Simulation summary

SG4 gives HfZrN (P2/m) (remark: doubtful: it includes the strain energy of another functional's geometry) a formation enthalpy of -1.32 eV per atom.
r²SCAN gives Co6AlGa (P4/nmm) (2 + 2 superlattice) (remark: doubtful) a formation enthalpy of -0.14 eV per atom.
OFR2 gives RbTlF2 (Amm2) (1 + 1 superlattice) (remark: doubtful: it includes the strain energy of another functional's geometry) a formation enthalpy of -2.14 eV per atom.
vdW-DF2 gives delafossite GaCuO2 (remark: doubtful: it includes the strain energy of another functional's geometry) a formation enthalpy of -1.47 eV per atom.